Simulation summary

We ran HSE06 hybrid DFT on KNiH9C2O10 in P-1 and found that its maximum absolute local magnetic moment on Ni (atomic-sphere integration) is 1.74 Bohr magnetons.